Computed values

DFT-PBEsol gives C diffusion along the Σ17 (410)[001] symmetric tilt grain boundary in fcc Ag (remark: the same calculation in r2SCAN missed its lab check) an energy of the substitutional C above the most stable state of C there of 0.64 eV and an energy of the interstitial C above the most stable state of C there of 0.00 eV.
DFT-PBEsol predicts that C diffusion along the coincidence interface of Cu(111) with Al-terminated α-Al2O3(0001) (matched at 13:4 surface cells, rotated by 13.9°, Al2O3 strained by -4.2% and -4.2%) (remark: the same calculation in r2SCAN missed its lab check; an idealized interface; the cell's two interfaces act on each other across the thin layer) has an energy of the substitutional C above the most stable state of C there of 0.18 eV and an energy of the interstitial C above the most stable state of C there of 0.00 eV.